Computed values

* Bi4AsO4Br (No. 12), ε_[100] = -1%, uniaxial: SevenNet-0 (machine-learned potential) E_strain 0.403 meV atom⁻¹, stress along the uniaxial loading direction (positive for tension) -0.634 GPa
* ScTaSb2Cl2 (No. 10): PBE+D3(BJ) average DOS within approximately ±0.2 eV of the Fermi level 0.493 states/eV per atom